{"formula": "Ta4Rh5In", "sg": "P4/mmm", "xc": "DFT-r2SCAN", "states at Fermi level with spin-orbit coupling [per eV per atom]": 0.66}
{"formula": "tetragonal Y2Ir4ZnGe3", "sg": "No. 115", "xc": "DFT-r2SCAN", "states at Fermi level with spin-orbit coupling [per eV per atom]": 0.55}
{"formula": "tetragonal YAg2Sn2", "sg": "No. 129", "xc": "DFT-r2SCAN", "states at Fermi level with spin-orbit coupling [per eV per atom]": 0.30}
{"formula": "hexagonal Zr5CSb3", "sg": "No. 193", "xc": "DFT-r2SCAN", "states at Fermi level with spin-orbit coupling [per eV per atom]": 0.67}
{"formula": "orthorhombic Cu2NpIrO8", "sg": "No. 65", "xc": "DFT-r2SCAN", "states at Fermi level with spin-orbit coupling [per eV per atom]": 0.40}
{"formula": "Sc4Pd2PtZn", "sg": "R-3m", "xc": "DFT-r2SCAN", "states at Fermi level with spin-orbit coupling [per eV per atom]": 0.69}
{"formula": "monoclinic Ba8Rh2Pt", "sg": "No. 12", "xc": "r²SCAN+rVV10", "states at Fermi level with spin-orbit coupling [per eV per atom]": 0.68}
{"formula": "tetragonal Ta3Mo2Fe", "sg": "No. 123", "xc": "DFT-r2SCAN", "states at Fermi level with spin-orbit coupling [per eV per atom]": 0.55}
{"formula": "tetragonal Sr2Ni3IrAs4", "sg": "No. 115", "xc": "DFT-r2SCAN", "states at Fermi level with spin-orbit coupling [per eV per atom]": 0.60}
{"formula": "rhombohedral V8W5", "sg": "No. 166", "xc": "DFT-r2SCAN", "states at Fermi level with spin-orbit coupling [per eV per atom]": 0.55, "cohesive energy with spin-orbit coupling [eV/atom]": 5.74}
{"formula": "tetragonal La2NiCu3Sn4", "sg": "No. 115", "xc": "DFT-r2SCAN", "states at Fermi level with spin-orbit coupling [per eV per atom]": 0.47}
{"formula": "tetragonal AlSnSe2", "sg": "No. 140", "xc": "r²SCAN+rVV10", "states at Fermi level with spin-orbit coupling [per eV per atom]": 0.32}
{"formula": "AuCd3", "sg": "P63cm", "xc": "DFT-r2SCAN", "states at Fermi level with spin-orbit coupling [per eV per atom]": 0.20}
{"formula": "monoclinic VW2Pt8", "sg": "No. 12", "xc": "DFT-r2SCAN", "states at Fermi level with spin-orbit coupling [per eV per atom]": 0.83, "cohesive energy with spin-orbit coupling [eV/atom]": 5.86}
{"formula": "monoclinic Ba8Pd2Pt", "sg": "No. 12", "xc": "DFT-r2SCAN", "states at Fermi level with spin-orbit coupling [per eV per atom]": 0.67}
{"formula": "tetragonal Pd9Pt2Bi", "sg": "No. 123", "xc": "DFT-r2SCAN", "states at Fermi level with spin-orbit coupling [per eV per atom]": 1.24}